Calculated properties

Within r2SCAN meta-GGA, Ti_Hf in ZrHfO₄ (space group P2₁, #4) (ordered alloy) (remark: this charge state isn't settled) is found to have a nearest-neighbour Ti–O distance, charge state -4 of 2.11 angstrom and a Δr(Ti) from the lattice site, q = -4 of 0.59 angstrom.
Within r2SCAN meta-GGA, Tiᵢ in C-type Sc₂O₃ is found to have a nearest-neighbour Ti–O distance, charge state +3 of 1.99 angstrom, a nearest-neighbour Ti–O distance, charge state +2 of 2.10 angstrom, a nearest-neighbour Ti–O distance, charge state 0 of 2.14 angstrom, a nearest-neighbour Ti–O distance, charge state -1 of 2.17 angstrom and a nearest-neighbour Ti–O distance, charge state -2 of 2.18 angstrom.
Ti_Al in YAG (Al₅Y₃O₁₂) (space group Ia-3d, #230) (site 16a, first coordination shell 6 × O, average site–O distance 1.92 Å) was studied in DD-RSH-CAM, where its nearest-neighbour Ti–O distance, charge state -2 equals 2.11 angstrom and its Δr(Ti) from the lattice site, q = -2 equals 0.03 angstrom.